Simulation summary

crystal & symmetry & case & method & work function Φ [eV] \\
\hline
W2NiP3 & C2/m & (100) surface, ending in half a plane of Ni over P & DFT (r2SCAN) & 4.7 \\
CaNiPt & Imma, #74 & (011) surface, outermost layer Pt, subsurface Ca & DFT (r2SCAN) & 3.5 \\
Zr3Sb & I-4 & (101) surface, ending in Sb over Zr & DFT (r2SCAN) & 3.7 \\
HfV2 & I4_122, #98 & (101) surface, outermost layer 3 V, subsurface Hf & DFT (r2SCAN) & 4.3 \\